Crystal, Symmetry, Case, Method, Result
ordered RbCl0.25Br0.75, Pm-3m, +1.2% strain applied along the [110] axis, PBEsol+D3(BJ), strain energy 0.212 meV atom⁻¹; tension-positive uniaxial stress 0.151 GPa
rhombohedral TiBaO3, -, -0.8% biaxial strain parallel to (11-20), r²SCAN, strain energy 1.407 meV atom⁻¹; average in-plane stress (tensile positive) -2.237 GPa
MgZnSn2As4, I-4, "+2% biaxial strain in the (100) plane, other dimensions held", LDA, strain energy 7.966 meV atom⁻¹; average in-plane stress (tensile positive) 2.318 GPa
Co2TaMg, P4/mmm, -0.8% biaxial strain parallel to (001), PET-OMat-S (machine-learned potential), strain energy 1.138 meV atom⁻¹; average in-plane stress (tensile positive) -1.594 GPa
ordered AlP0.6As0.4, R3m, +2.4% biaxial strain parallel to (0001), PET-OMat-S (machine-learned potential), strain energy 12.64 meV atom⁻¹; average in-plane stress (tensile positive) 3.757 GPa
GaAl2P2As, I-4m2, +4.5% biaxial strain in the (001) plane, GFN1-xTB (tight binding), strain energy 23.02 meV atom⁻¹; average in-plane stress (tensile positive) 3.531 GPa
Al2InBN4, P-42m, "(001) biaxial strain, ε∥ = +3%, ε⊥ = 0", CHGNet 0.3.0 (machine-learned potential), strain energy 24.43 meV atom⁻¹; average in-plane stress (tensile positive) 11.31 GPa
PbSe2, Pa-3, "+2.4% biaxial strain in the (111) plane, other dimensions held", LDA, strain energy 9.623 meV atom⁻¹; average in-plane stress (tensile positive) 2.116 GPa
ordered Cd0.25Zn0.75S0.75Te0.25, P3m1, +1.5% strain applied along the [1-100] axis, r²SCAN, strain energy 1.153 meV atom⁻¹; tension-positive uniaxial stress 1.064 GPa
rock-salt CaO, -, +1.6% strain applied along the [110] axis, r²SCAN, strain energy 2.116 meV atom⁻¹; tension-positive uniaxial stress 3.054 GPa
ordered ZnGe0.5Si0.5N2, I-42m, "-3% strain along the [001] axis, no transverse cell relaxation", PBEsol, strain energy 9.923 meV atom⁻¹; tension-positive uniaxial stress -9.232 GPa
wurtzite GaP, P6_3mc, -1.5% biaxial strain parallel to (10-10), r2SCAN+D3(BJ)-ATM, strain energy 5.801 meV atom⁻¹; average in-plane stress (tensile positive) -3.152 GPa
ordered In0.75Ga0.25P0.75Sb0.25, R3m, +3% strain applied along the [1-100] axis, PBEsol, strain energy 6.191 meV atom⁻¹; tension-positive uniaxial stress 2.572 GPa
Al2Se3, Cc, +2% biaxial strain parallel to (001), PBEsol, strain energy 3.566 meV atom⁻¹; average in-plane stress (tensile positive) 1.069 GPa
MgAl2O4 spinel, Fd-3m, -1% biaxial strain in the (110) plane, PBEsol, strain energy 2.537 meV atom⁻¹; average in-plane stress (tensile positive) -4.002 GPa
B2NP, Pmc2_1, -1.2% biaxial strain parallel to (100), GFN1-xTB (tight binding), strain energy 5.069 meV atom⁻¹; average in-plane stress (tensile positive) -7.845 GPa
ordered CsPbICl1.5Br0.5, Amm2, under +3.6% shear between [100] and [001], PET-OMat-S (machine-learned potential), strain energy 0.726 meV atom⁻¹; τ_shear 0.163 GPa
InGa6P7, Imm2, "+2.4% biaxial strain in the (001) plane, other dimensions held", r²SCAN, strain energy 13.76 meV atom⁻¹; average in-plane stress (tensile positive) 4.157 GPa
CdAs2, I4_122, -1.5% strain applied along the [110] axis, r²SCAN, strain energy 1.219 meV atom⁻¹; tension-positive uniaxial stress -1.025 GPa
CaS, P63/mmc, +1% uniaxial strain along [11-20], PBEsol, strain energy 0.616 meV atom⁻¹; tension-positive uniaxial stress 0.878 GPa
ordered K0.5Na0.5NbO3, Pm, -2.25% biaxial strain parallel to (001), PBEsol, strain energy 9.112 meV atom⁻¹; average in-plane stress (tensile positive) -5.236 GPa
ordered AlAs0.4Sb0.6, I-4m2, +1% biaxial strain parallel to (001), r²SCAN, strain energy 1.615 meV atom⁻¹; average in-plane stress (tensile positive) 0.957 GPa
NbAs2, C2/m, +3% biaxial strain in the (100) plane, N12, strain energy 24.21 meV atom⁻¹; average in-plane stress (tensile positive) 7.434 GPa
GaBa, R-3m, -1.5% strain applied along the [11-20] axis, r²SCAN, strain energy 1.412 meV atom⁻¹; tension-positive uniaxial stress -0.751 GPa